Computed values

- amorphous Ni₅₀Ta₅₀ with one Ni atom replaced by Pd, mean of the per-site values: r²SCAN (remark: this method missed its lab check; a learned potential made the glass; only 2 sites gave a value; sites were chosen for an easy hop of the host's atom) Q − Q_self for the vacancy hop, with Ni as the self-diffusing atom (barrier difference less binding) -0.21 eV